Computed values

the 180° domain wall on (10-10) in wurtzite CdSe, the zigzag inversion boundary IDB*, at -3% biaxial strain across the polar axis by r²SCAN+rVV10 => average bond length of Cd in the domain interior 2.618 Å, mean bond length d_av of Cd in the domain-wall layer 2.615 Å, Cd mean bond length (moving domain wall, transition state) 2.595 Å